First-principles data

With PBE0-D3(BJ), we obtain for the gas-phase reaction InMe2(SiH3) → InMe2 + SiH3 an interatomic distance from indium to the silicon atom of the leaving ligand in the reactant of 2.586 Å, a total Mayer-Wiberg bond order to the leaving ligand of 0.92, a relaxed force constant of the breaking bond of 114 N/m, a QTAIM charge of the leaving ligand in the reactant of -0.20 e and an electronic dissociation energy with fragments kept at their geometries in the reactant of 266 kJ/mol. With PBE0-D3(BJ), we obtain for the gas-phase reaction In(SiMe3)3 → In(SiMe3)2 + SiMe3 an interatomic distance from indium to the silicon atom of the leaving ligand in the reactant of 2.600 Å, a total Mayer-Wiberg bond order to the leaving ligand of 0.91, a relaxed force constant of the breaking bond of 109 N/m, a QTAIM charge of the leaving ligand in the reactant of -0.12 e and an electronic dissociation energy with fragments kept at their geometries in the reactant of 251 kJ/mol.